First-principles data

Zr3Fe2Cu(110) surface [#123] (6.6 Å thick layer) was studied in GGA-PBEsol, where its work function φ equals 4.05 eV. Within HSE, In4Sn(100) surface [#125] (12.9 Å thick layer) (remark: doubtful) is found to have a work function φ of 4.07 eV.